First-principles data

1. Cs2I3BrF2 (I4mm): hybrid DFT (HSE06) calculated band gap 2.41 eV